Simulation summary

Formula; Symmetry; Theory; Result
SnLa2K2S6; #12; r2SCAN+rVV10; "shortest Sn–S bond length 2.57 Å; shortest La–S bond length 2.87 Å; shortest K–S bond length 3.18 Å"
RhSrC2; #76; r2SCAN meta-GGA; "shortest C–C distance 1.34 Å; shortest Rh–C bond length 2.01 Å; shortest Sr–C bond length 2.83 Å"
PuSr3N4; #42; r2SCAN meta-GGA; "shortest Pu–N bond length 1.97 Å; shortest Sr–N bond length 2.58 Å"
Fe3BaTl2F12; #12; r2SCAN+U; "shortest Fe–F bond length 1.91 Å; shortest Tl–F bond length 2.52 Å; shortest Ba–F bond length 2.68 Å"
ZrScY; #12; r2SCAN meta-GGA; "shortest Sc–Zr bond length 3.15 Å; shortest Y–Sc bond length 3.34 Å"
PuKBr6; #148; r2SCAN+U; "shortest Pu–Br bond length 2.69 Å; shortest K–Br bond length 3.35 Å"
TiZrCS; #164; r2SCAN meta-GGA; "shortest Ti–C bond length 2.20 Å; shortest Zr–C bond length 2.30 Å; shortest Ti–S bond length 2.55 Å"
U3HgTl4O12; #229; r2SCAN meta-GGA; "shortest U–O bond length 1.95 Å; shortest Hg–O bond length 2.39 Å; shortest Tl–O bond length 3.07 Å"
C32H26N2O12; #2; r2SCAN+rVV10; "shortest H–N bond length 1.01 Å; shortest H–O bond length 1.01 Å; shortest C–H bond length 1.08 Å; shortest C–O bond length 1.20 Å; shortest C–C distance 1.38 Å; shortest C–N bond length 1.38 Å"
V2AtCl5; #6; r2SCAN+U+rVV10; "shortest V–Cl bond length 2.38 Å; shortest V–At bond length 2.81 Å"
Ga-1212 GaCu2EuSr2O7; -; r2SCAN meta-GGA; "shortest Ga–O bond length 1.83 Å; shortest Cu–O bond length 1.93 Å; shortest Eu–O bond length 2.42 Å; shortest Sr–O bond length 2.46 Å"
Ni2SmB2; #15; r2SCAN meta-GGA; "shortest B–B distance 1.77 Å; shortest Ni–B bond length 2.03 Å; shortest Sm–B bond length 2.73 Å"
Sc12Ni6Pd; Im-3; r2SCAN meta-GGA; "shortest Ni–Ni distance 2.36 Å; shortest Sc–Ni bond length 2.45 Å; shortest Sc–Pd bond length 3.11 Å"
Nb4CoSe8; #194; r2SCAN meta-GGA; "shortest Co–Se bond length 2.53 Å; shortest Nb–Se bond length 2.57 Å"
CsZnPdF5; Imma; r2SCAN meta-GGA; "shortest Pd–F bond length 1.97 Å; shortest Zn–F bond length 2.03 Å; shortest Cs–F bond length 2.96 Å"
AuAgPd; #107; r2SCAN meta-GGA; "shortest Pd–Ag bond length 2.82 Å; shortest Pd–Au bond length 2.83 Å"
MgAg5Zn6; Immm; r2SCAN meta-GGA; "shortest Ag–Zn bond length 2.70 Å; shortest Mg–Zn bond length 2.81 Å"
CsPaIrO6; Imma; r2SCAN meta-GGA; "shortest Ir–O bond length 1.89 Å; shortest Pa–O bond length 2.15 Å; shortest Cs–O bond length 3.37 Å"
Ag3FeTi8; #123; r2SCAN meta-GGA; "shortest Ti–Fe bond length 2.55 Å; shortest Ti–Ti distance 2.79 Å; shortest Ti–Ag bond length 2.91 Å"
GaCrRu2; #225; r2SCAN meta-GGA; "shortest Ru–Cr bond length 2.58 Å; shortest Ru–Ga bond length 2.58 Å"
NbTiSi2P2; #99; r2SCAN meta-GGA; "shortest Si–Si distance 2.41 Å; shortest Ti–P bond length 2.58 Å; shortest Nb–P bond length 2.61 Å"
C7H7N3; #29; r2SCAN+rVV10; "shortest H–N bond length 1.01 Å; shortest C–H bond length 1.08 Å; shortest C–N bond length 1.16 Å; shortest C–C distance 1.38 Å"
Al5CuPtCa; #44; r2SCAN meta-GGA; "shortest Cu–Al bond length 2.36 Å; shortest Pt–Al bond length 2.42 Å; shortest Ca–Cu bond length 3.13 Å"
Fe3Al2; Fdd2; r2SCAN meta-GGA; "shortest Fe–Al bond length 2.49 Å; shortest Fe–Fe distance 2.50 Å"
ZrTi2NbN4; P2/m; r2SCAN meta-GGA; "shortest Ti–N bond length 2.13 Å; shortest Nb–N bond length 2.23 Å; shortest Zr–N bond length 2.24 Å"
Al2FeMo; #123; r2SCAN meta-GGA; "shortest Fe–Al bond length 2.57 Å; shortest Mo–Mo distance 2.73 Å"
Th2FeB10; Pbam; r2SCAN meta-GGA; "shortest B–B distance 1.68 Å; shortest Fe–B bond length 2.12 Å; shortest Th–B bond length 2.86 Å"
Ta2SrTl2O7; #12; r2SCAN+rVV10; "shortest Ta–O bond length 1.87 Å; shortest Tl–O bond length 2.62 Å; shortest Sr–O bond length 2.73 Å"
Pr(HPO3)(H2PO2)·2H2O; #19; r2SCAN+rVV10; "shortest H–O bond length 0.98 Å; shortest H–P bond length 1.41 Å; shortest P–O bond length 1.50 Å; shortest Pr–O bond length 2.37 Å"
BaN; #12; r2SCAN+rVV10; "shortest N–N distance 1.31 Å; shortest Ba–N bond length 2.57 Å"
ordered TiGa0.75Al0.25; #47; r2SCAN meta-GGA; "shortest Ga–Al bond length 2.78 Å; shortest Ti–Ti distance 2.78 Å; shortest Ti–Ga bond length 2.79 Å"
ThAlSbO6; #149; r2SCAN meta-GGA; "shortest Al–O bond length 1.92 Å; shortest Sb–O bond length 1.98 Å; shortest Th–O bond length 2.35 Å"